Computed values

Ca4H6BrCl in C2/m by RPA@r2SCAN -> energy of mixing from Ca2H3Br and Ca2H3Cl in the P-3m1 structure -4.102 meV/atom